When Ta6CN2 in P-31m (P-31m site ordering, fraction of unlike pairs = 67%) is calculated with PET-OMat-S (machine-learned potential), the energy relative to the P312 order is 30.52 meV/atom.